Simulation summary

Q: What does DFT (r2SCAN) give for the (001) surface of MgAl2O4 in Cmcm (ending in MgO over O, from the bulk band edges)?
A: The IP is 6.67 eV.

Task: estimate the r²SCAN+U result for the (001) SrFeP2O7 surface in P2_1/c (outermost layer O, subsurface Sr).
Answer: surface energy per unit area 0.83 J/m^2

Q: What does hybrid DFT (HSE06) give for the (0001) CrBr3 surface in R-3 (outermost layer 3 Br, subsurface 2 Cr, from the bulk band edges)?
A: The CBM depth below vacuum is 4.54 eV.

Task: estimate the hybrid DFT (HSE06) result for the (211) Nd3Au3Bi4 surface in I-43d (outermost layer Bi, subsurface Nd, from the bulk band edges) (remark: 4f levels left out).
Answer: CBM depth below vacuum 3.53 eV

Task: estimate the r²SCAN+U+rVV10 result for Ti3SBr7 in P3m1.
Answer: net spin moment 0.27 μB per atom

Task: estimate the r²SCAN+rVV10 with HSE06 band edges result for In on Cd's site in MgCdSe2 in P3m1 (in the growth that favours it most) (remark: further charges may be stable).
Answer: formation energy (EF = Eg/2) -0.25 eV

Q: What does DFT (r2SCAN) give for a statistically disordered mixed crystal of (Mg0.619Pd0.381)2Si in Fm-3m (remark: The cell didn't keep the structure that is given, since its atoms moved up to 1.2 Å from their sites, so its values are those of a distorted form)?
A: The formation energy per atom is -0.28 eV per atom.

Q: What does r²SCAN with HSE06 band edges give for a sulfur monovacancy (V_{S}) in LaGaOS2 in Pbcm (site 4d at 0.34 0.51 0.25, in the growth that favours it most) (remark: further charges may be stable)?
A: The formation energy (EF = Eg/2) is 1.34 eV.

Task: estimate the r²SCAN with HSE06 band edges result for Mg on Li's site in Li3DySb2 in P-3m1 (site 2d at 1/3 2/3 0.15) (remark: 4f levels left out).
Answer: (1+/0) level relative to the valence band maximum 0.12 eV and (1+/0) level's depth below the conduction band minimum 0.01 eV

Q: What does r²SCAN+rVV10 give for CePuBr6 in C2/m?
A: The computed energy band gap of an isolated layer is 0.68 eV, the computed minimum spin-conserving direct band gap of the monolayer is 0.70 eV and the computed energy gap of an isolated layer including spin–orbit effects is 0.38 eV.

Q: What does hybrid DFT (HSE06) give for the (001) surface of SrGe2B2O8 in Pnma (ending in Ge2O2 over O, from the bulk band edges)?
A: The IP is 8.73 eV.

Q: What does r²SCAN with HSE06 band edges give for a zinc-on-titanium antisite (Zn_{Ti}) in La2ZnTiO6 in P2_1/c (in the growth that favours it most) (remark: further charges may be stable)?
A: The formation energy (EF = Eg/2) is -0.31 eV.

Q: What does DFT (r2SCAN) give for the (10-11) alpha-Na2MgPb surface (outermost layer Na, subsurface NaMg)?
A: The outward relaxation of surface Na atoms relative to the slab center is -0.14 Å.

Task: estimate the r²SCAN+U result for the (10-12) surface of CoSnTeO6 in P-31c (ending in 2 O over O).
Answer: outward relaxation of surface O atoms relative to the slab center -0.02 Å

Q: What does r²SCAN with HSE06 band edges give for an oxygen monovacancy (V_{O}) in ScAlTeO6 in P-31c (remark: further charges may be stable)?
A: The (2+/1+) level relative to the valence band maximum is 2.08 eV, the (2+/1+) level's depth below the conduction band minimum is 3.22 eV, the (1+/0) level relative to the valence band maximum is 2.23 eV and the (1+/0) level's depth below the conduction band minimum is 3.06 eV.

Q: What does hybrid DFT (HSE06) give for the (2-1-15) InGeS3 surface in P-31m (outermost layer 0.5 S (out of InGeS3), subsurface Ge0.5S1.5 (out of InGeS3), InGe0.5S1.5 (out of InGeS3), InGeS2.5 (out of InGeS3) and InGeS3, from the bulk band edges)?
A: The IP is 7.23 eV.

Task: estimate the r²SCAN with HSE06 band edges result for Cr on Mg's site in Mg2Mo3O8 in P63mc (site 2b at 1/3 2/3 0) (remark: further charges may be stable).
Answer: free-to-bound emission linewidth at 300 K (electron capture in charge state +2) 0.41 eV

Q: What does DFT (r2SCAN) give for the (110) surface of Na4UO5 in I4/m (ending in Na over O)?
A: The mean of the two principal surface stresses (tension positive) is 0.1 N/m.

Task: estimate the hybrid DFT (HSE06) result for a carbon–tungsten defect pair (C_{O}–W_{Hf}) in monoclinic HfO2 in P2_1/c (remark: C_O–W_Hf can rearrange into a lower defect).
Answer: total magnetic moment in charge state +2 0 Bohr magnetons, total magnetic moment in charge state 0 0 Bohr magnetons, total magnetic moment in charge state -1 1 Bohr magnetons, total magnetic moment in charge state -2 2 Bohr magnetons and total magnetic moment in charge state -3 3 Bohr magnetons

Q: What does DFT (r2SCAN) give for the (110) L12 VPd3 surface (outermost layer half a plane of VPd, subsurface 2 Pd)?
A: The surface energy per unit area is 1.93 J/m^2.

Q: What does DFT (r2SCAN) give for the (10-10) Ti3GaC2 MAX phase surface (outermost layer half a plane of TiGa, subsurface TiC)?
A: The outward relaxation of surface Ti atoms relative to the slab center is -0.23 Å and the outward relaxation of surface Ga atoms relative to the slab center is -0.28 Å.

Q: What does hybrid DFT (HSE06) give for a sulfur–vacancy defect pair (S_{As}–V_{In}) in CuAu-type In0.5Ga0.5As (an ordered alloy) (remark: v_In can rearrange into a lower defect)?
A: The pair binding energy (energy cost of separating the pair) for S_{As}[1+] + V_{In}[1−] ⇌ (S_{As}-V_{In})[0] is 0.72 eV, the pair binding energy (energy cost of separating the pair) for S_{As}[1+] + V_{In}[2−] ⇌ (S_{As}-V_{In})[1−] is 1.03 eV and the pair binding energy (energy cost of separating the pair) for S_{As}[1+] + V_{In}[2−] + e⁻ ⇌ (S_{As}-V_{In})[2−] is 1.18 eV.

Task: estimate the DFT (r2SCAN) result for O on As's site next to O on As's site in zinc-blende AlAs in F-43m (remark: the host may rearrange around O_As–O_As(-2)).
Answer: pair binding energy (energy cost of separating the pair) for O_{As}[1−] + O_{As}[1−] ⇌ (O_{As}-O_{As})[2−] 0.46 eV

Task: estimate the DFT (r2SCAN) result for the (211) PdP3 surface in Im-3 (outermost layer 2 Pd, subsurface P and, on the other side, outermost layer P, subsurface P and P).
Answer: mean specific surface energy 0.87 J/m^2 and mean tensile surface stress averaged over in-plane directions 0.7 N/m